| Formula | Space group | System | Functional | Remark | Result |
|---|---|---|---|---|---|
| clean Ir(111) | - | band of the symmetric C-H stretch of CH2 bonded to two Ir (one mode per cell) at the reacting site after the step Me* → CH2* + H* (earlier: Me is adsorbed alone), cell area 1.0 nm² | r2SCAN+rVV10 | not checked against measurements; other bonds also changed, which the equation doesn't show; the product may have lower forms | out-of-plane IR intensity per cell 0.6 km/mol |
| anatase TiO2 co-doped with 1 B substituting for Ti and 1 interstitial H per 16 formula units | - | lowest-energy config. found, stress σ = 0 | HSE06 on r2SCAN+rVV10 geometries | the same calculation in r2SCAN+rVV10 missed its lab check; the rutile cell can't hold a distortion that may lower it; these methods wrongly put other TiO2 phases below rutile | E − E_rutile -61.5 meV per formula unit |
| α-cristobalite SiO2(101) surface with 4.9 single silanol groups per nm² | - | band of the Si-O stretch of OH bonded to Si (mixed with the motion of the slab's own bonds; bend of OH bonded to Si; the higher in wavenumber of 2 such; 5 modes per cell) at the reacting site after the step O-H* + HfCp2Cl2 → O-Hf(C5H5)2Cl* + HCl, cell area 1.6 nm² | r2SCAN+rVV10 | such values missed their lab check in r2SCAN+rVV10; the product may have lower forms | position of the band's lowest-lying mode in the harmonic approximation 943 cm⁻¹; harmonic wave number of the uppermost mode in the band 976 cm⁻¹; harmonic IR band position for out-of-plane polarization 956 cm⁻¹; harmonic frequency for in-plane polarization 963 cm⁻¹ |
| N-on-O substitutional defect near the amorphous SiO2/amorphous InGaZnO4 heterointerface | - | 0.8 Å deep in the a-InGaZnO4 layer measured from interface 1, bonded to 1 Ga, 1 In and 1 Si | HSE06 | one site in one model | net spin magnetic moment in charge state +2 1 μ_B; shortest bond length of the N atom, to O, charge state +2 1.302 Å; partial charge of the nitrogen atom from intrinsic atomic orbitals, charge state +2 -0.27 e; largest atomic Hirshfeld spin population, on N, charge state +2 0.57 μ_B |
| gas-phase reaction between TaF5 and GeH3 yielding TaF4 and GeH3F by abstraction | - | - | transition-state theory with Eckart tunneling on ωB97M-V//ωB97X-D3(BJ) | not checked against measurements; strong spin-orbit coupling is left out | log10 of the per-collision reaction probability at 100 °C in the high-pressure limit -9.5; log10 of the per-collision reaction probability at 200 °C in the high-pressure limit -8.3; log10 of the per-collision reaction probability at 300 °C in the high-pressure limit -7.6; log10 of the per-collision reaction probability at 400 °C in the high-pressure limit -7.0 |
| N-on-O substitutional defect near the amorphous Al2O3/amorphous In3GaZn2O8 heterointerface | - | 0.1 Å deep in the a-In3GaZn2O8 layer measured from interface 1, bonded to 1 Al, 1 Ga and 1 In | TASK | one site in one model; a metastable level in HSE06; the glass itself may hold the carrier; includes a wider rearrangement of the stack; an unsure charge correction; its depth differs with its charge; the same calculation in HSE06 missed its lab check | (+3/+2) charge transition level above the VBM of amorphous In3GaZn2O8 1.79 eV |
| clean anatase TiO2(101) | - | Xe atom (bonded to 2 F) of intact adsorbed XeF2, adsorbed at an areal density of 0.86/nm² | PBEsol ΔSCF on r2SCAN+rVV10 geometries | its lab check passed, but had no case like this; at best metastable, as a reacted form is lower; less sure, as electrons probably drifted into a level that the hole pulls down | Xe 3d5/2 binding energy (referenced to the vacuum level of the adsorbate-free surface, calibrated to one measured line) 678.04 eV |
| silicon (100) surface in the 2×1 reconstruction with one hydrogen atom at each end of every dimer | - | etch step F2(g) → F (on the site's neighbour Si) + F (on the site's own Si), with the surface's Si-Si parted (the first reaction of F2 near the Si-Si dimer bond of (*Si)2(*SiH)SiH; doped with As; As in place of a subsurface Si, two bonds from the site), 1.18 nm² surface cell | r2SCAN+rVV10 | this method missed its lab check on barriers; another bond may react more easily; for very heavy doping, and the dopant's effect is uncertain by about 0.1 eV; no saddle was found | ΔE‡ relative to the initial state of the path 0.00 eV |
| OH-terminated amorphous HfO2 (6.7 OH nm⁻²) | - | surface O atom (bonded to H and Hf, and to B of the adsorbate; donating an H bond to O; 1.2 Å below the adsorbate-free surface's top heavy atom) beside intact adsorbed BMe3, adsorbed at an areal density of 0.84/nm² | r2SCAN+rVV10 | one small patch, and a learned potential made the glass | length of the O–H bond 0.98 Å; length of the O–Hf bond 2.08 Å; surface–adsorbate O–B bond length 1.65 Å; d(H···O) of the donated H-bond 1.90 Å |
| reaction H2* → 2 H* on Al-terminated RuAl(100) precovered with 3.7 N(CH3)2 per nm² | - | surface cell area 1.07 nm² | harmonic transition-state theory on rev-vdW-DF2 | this method missed its lab check on clean surfaces' barriers; the layer rearranges into a lower form than its reference; the layer has a lower arrangement that the search missed; counts from the reactant's rearranged layer | log10 k_fwd (s⁻¹) at 200 °C 0.5; log10 k_fwd (s⁻¹) at 300 °C 2.0; log10 k_fwd (s⁻¹) at 400 °C 3.1 |
| amorphous InGaZnO4 with 6.9 OH per nm² | - | band of the Ga-O stretch of O bonded to Al, Ga and In (mixed with the Al-O stretch of O bonded to Al, Ga and In; skeletal bend at In bonded to five O; one mode per cell) at the reacting site after the step O-H* + AlMe3 → O-AlMe2* + CH4, 1.2 nm² cell | PBEsol | one small patch, and a learned potential made the glass; the product may have lower forms | average length of the stretching bonds 1.818 Å |
| amorphous In-Zn oxide (In:Zn = 1:2) | - | O atom (bonded to 1 In and 3 Zn; 3.98 Å from the defect) at interstitial H (charge +1; as a hydroxyl; nearest metals Zn at 2.3 Å, Zn at 2.4 Å, Zn at 2.5 Å, In at 2.6 Å and Zn at 2.7 Å) | HSE06 on r2SCAN geometries | such values missed their lab check; a learned potential made the glass; includes a lasting rearrangement of the glass | ¹⁷O quadrupole coupling constant (C_Q) -1.69 MHz |
| wet-etch step in which H2SO4 in water breaks the Ga-O bond of the Ga2O3 cluster model Ga(OH)2(H2O)-OGa(OH)2(H2O) | - | reactants plus 3 explicit H2O, preformed etchant complex conc. 1 M, incoming group attaches to the metal first | r2SCAN-D4/SMD//B3LYP-D4 | this method missed its lab check; the metal has fewer neighbors than in many solids, so may react far more easily than its film; the metal may hold too few waters; ωB97M-V's barriers on metals are below measured ones; forms with a further bridge, which can be much lower, were left out | overall free-energy barrier ΔG‡ (25 °C, largest climb from the reactants or any earlier minimum) 51.7 kJ mol⁻¹; log10 k (Eyring, per bond, k in s⁻¹, 25 °C, 1 M preassociated etchant) 3.7 |
| bare AlN(10-10) | - | Sn atom (in C4H12N2Sn; bonded to 2 N, and to N of the surface) of reacted Sn(NMe2)4 (split into C4H12N2Sn (on Al and N), C2H6N (on Al and N) and C2H6N (on Al)), coverage 0.59 per nm² | HSE06 ΔSCF on r2SCAN+rVV10 geometries | not checked against measurements; other products may be lower | chemical shift of the Sn 3d5/2 binding energy relative to Sn bonded to 4 N in gaseous Sn(NMe2)4 -1.35 eV |
| ring fragment cyclo[C(CH3)(SiH)CHCHCHCH] on Si-terminated ZrSi2(021), axes c < a < b | - | - | r2SCAN+rVV10//rev-vdW-DF2 | the same calculation in rev-vdW-DF2 missed its lab check | formation energy w.r.t. CH4(g) + SiH4(g) + H2(g) 5.97 eV |
| beta-Si3N4 | - | Tc dopant on a Si site (Tc_Si), charge +1, spin 1, about Cs symmetry, nucleus: Si with 4 N at 1.72 to 1.75 Å, 3.09 Å from the atom with the most spin, mean of 2 alike | DD-PBE0 on HSE06 geometries | the isotropic part lacks core polarization | ²⁹Si isotropic hyperfine coupling constant -8.45 MHz; ²⁹Si anisotropic hyperfine parameter b (with A∥ = a + 2b) -0.87 MHz |
| Zn-Ge co-doped wurtzite GaN with 12.5% Zn and 12.5% Ge on the cation sites | - | 0 GPa, Ga36Zn6Ge6N48 quasirandom supercell, single configuration | r2SCAN+rVV10 | - | CN_eff(N) 3.9; d_mean(N), bond length 1.939 Å |
| SiH3SiHSiH3 on Ni/Si-terminated NiSi(111) with 1.3 iPr-amd nm⁻² preadsorbed | - | 1.54 nm² cell, iPr-amd: N,N'-diisopropylacetamidinate | optB88-vdW//rev-vdW-DF2 | the same calculation in rev-vdW-DF2 missed its lab check on clean surfaces; an adsorbed state may be short-lived; the clean surface's cell may differ in width | change in E_ads with respect to the pristine surface (positive = less strongly bound) 0.19 eV |
| clean Pt(111) | - | C atom (in C6H18N3Si; bonded to 3 H and N; C-N 1.48 Å; one of 5 alike) of reacted SiH(NMe2)3 (split into C6H18N3Si (on Pt) and H (on Pt)), adsorbed at an areal density of 0.94/nm² | r2SCAN on r2SCAN+rVV10 geometries | other products may be lower | ground-state Bader charge of C 0.33 e; final-state Bader charge of C, including the core-hole charge -0.80 e; gain in QTAIM electron population of the adsorbate due to the core hole (exaggerates the charge transfer) 0.54; range of initial-state C 1s core-level shifts among like atoms (max − min) 0.18 eV |
| zircon (ZrSiO4) | - | complex formed by a vacant O site and an Y dopant on a Zr site (Va_O–Y_Zr), charge +1, atom: Y with 7 O at 2.15 to 2.38 Å, part of the defect | HSE06 ΔSCF on r2SCAN geometries | such values missed their lab check, which had only other elements | Y 3d XPS chemical shift vs. Y on the Zr site (q = -1) 0.99 eV |
| orthorhombic Mo2C | Pbcn, no. 60 | Mn dopant on a Mo site (Mn_Mo), Δμi ≤ 0 and vacancy E_f ≥ 0 as the only bounds on the rich limits, no limits from other compounds | optB86b-vdW on r2SCAN geometries | not checked against measurements | Mn impurity formation energy in the Mo-rich limit, referenced to bulk Mn 0.51 eV; Mn impurity formation energy in the C-rich limit, referenced to bulk Mn 0.23 eV |
| Hf on Mo's site beside an adatom of H in free-standing monolayer 2H-MoTe2 | - | - | r2SCAN+rVV10 | the same atoms are lower as another defect; such values missed their lab check | transition level ε(+1/0) measured from the VBM -0.17 eV; donor ionization energy (+1/0) 1.34 eV; CTL (+1/0) w.r.t. vacuum -5.24 eV; acceptor ionization energy (0/-1) 0.45 eV; transition level ε(0/-1) measured down from the CBM 0.72 eV; CTL (0/-1) w.r.t. vacuum -4.62 eV |
| amorphous SiO2 between Mo(110) electrodes with 1.8 more O per nm² | - | O atom (bonded to 2 Si at 1.62 Å with an angle of 126°; 3.4 Å from the defect's centre; 4.2 Å into the amorphous SiO2 from the electrode's outer plane) at interstitial F (1.7 Å into the amorphous SiO2 from the electrode's outer plane) in a stack | r2SCAN ΔSCF | atoms' shifts narrowly missed their lab check; one small model of the interface; the stack has a lower, rebuilt form; the oxide's binding energies are probably too high | O 1s XPS peak position in binding energy (EF = 0, calibrated to one measured peak) 532.44 eV |
| tetragonal Ti2CN | I41/amd, no. 141 | one F atom captured by the C monovacancy, F-Ti coordination number 6, one N leaves its site to form the antisite N_C | PBEsol on rescaled r2SCAN geometries | not checked against measurements; the lowest interstitial has a host atom off its site, which may take a high barrier to reach; in the undisturbed crystal it would dissolve less, bind to vacancies much more strongly and perhaps move faster; the lone vacancy reconstructs, with one N atom moved from its own site to a site of C | interstitial F–vacancy binding energy without zero-point correction (positive = attractive) 4.43 eV; vacancy trap binding energy for the fluorine interstitial (attraction positive, r2SCAN ZPVE included) 4.44 eV |
| single interstitial Ni atom in a-HfAl2O5 | - | charge state 0, averaged over the lowest-energy site in each cell | HSE06 on r2SCAN geometries | not checked against measurements; a learned potential made the glass | solution energy referenced to the isolated Ni atom -1.72 eV |
| GaN | - | complex formed by a Mn dopant on a Ga site and an In dopant on a Ga site (Mn_Ga–In_Ga), charge +1, spin 3/2, about C1 symmetry, nucleus: Ga with 4 N at 1.93 to 1.97 Å, 3.21 Å from the atom with the most spin | DD-PBE0 on HSE06 geometries | the isotropic part lacks core polarization | A_iso(⁶⁹Ga) 24.8 MHz; dipolar hyperfine coupling T(⁶⁹Ga) (A∥ = A_iso + 2T) 1.87 MHz |
| glassy WO3 | - | one Ar atom, bottleneck geometry for a single cell: centre to nearest atom of the empty glass 3.4 Å, shortest guest–glass separation Ar···O 3.40 Å | PBE0-D3(BJ) on r2SCAN+rVV10 geometries | not checked against measurements; a learned potential made the glass; its cells are open ones, with large voids; one of the path's saddles is unconfirmed, so the barrier may be too low; counted from a lower form of the glass | migration energy Em (deepest site to the peak of the lowest-barrier path across the glass) 0.11 eV |
| tetragonal P42/nmc ZrO2 with Ga and V substituting 9.38% and 9.38% of the cations, respectively | - | 0 GPa, Zr26Ga3V3O64 quasirandom supercell, single configuration | r2SCAN+rVV10 | the tetragonal cell is distorted, and is tetragonal only on average | calculated density 5.815 g/cm3; effective polar phonon frequency 258 cm⁻¹ |
| wurtzite Al0.75Sc0.25N with Zn on 4.17% of the cation sites and Zr on 4.17% of the cation sites | - | stress-free, one quasi-random Al32Sc12Zr2Zn2N48 cell | r2SCAN+rVV10 | - | mean qB(Zn) 1.07 e |
| the reaction Al(CH3)3* → Al(CH3)2* + CH3* on Al/Sc-terminated Al3Sc(111) precovered with 2.5 Me-amd per nm² | - | 2.03 nm² cell, Me-amd: N,N'-dimethylacetamidinate | optB88-vdW//rev-vdW-DF2 | this method puts whole depositions too far uphill; the layer rearranges into a higher form than its reference, and a lower one may exist | surface reaction energy ΔE, each adsorbate in its own cell -0.13 eV |
| hydroxylated (0001) surface of α-Al2O3 with OH coverages of 5.1 nm⁻² (terminal) and 5.1 nm⁻² (bridging) | - | surface Al atom (bonded to 3 O, and to F of the adsorbate; 1.7 Å below the adsorbate-free surface's top heavy atom) beside reacted HF (split into F (on Al) and H2O (with OH from the slab, with no bond to the surface)), adsorbed at an areal density of 0.73/nm² | r2SCAN on r2SCAN+rVV10 geometries | other products may be lower | ground-state Bader charge of Al 2.49 e; final-state Bader charge of Al, including the core-hole charge 3.00 e |
| orthorhombic Ni2Si | Pnma, no. 62 | Sb dopant on a Si site (Sb_Si), Δμi ≤ 0 and vacancy E_f ≥ 0 as the only bounds on the rich limits, no limits from other compounds | optB86b-vdW on r2SCAN geometries | not checked against measurements | Sb impurity formation energy in the Ni-rich limit, referenced to bulk Sb 0.44 eV; Sb impurity formation energy in the Si-rich limit, referenced to bulk Sb 2.05 eV |